HfZrO4 in Pc, Al on Zr's site, net spin 2 μB at charge +1 and 1 μB at charge 0
functional: HISS + one-dimensional multiphonon theory with HSE06 coupling
remark: the same atoms are lower as another defect; the host also self-traps holes; near or past the s-wave limit, so it only shows fast capture; such values missed their lab check badly, and real capture can be far faster
hole-capture cross section of the 0 charge state at 300 K, direct multiphonon process: 1.9e-14 cm²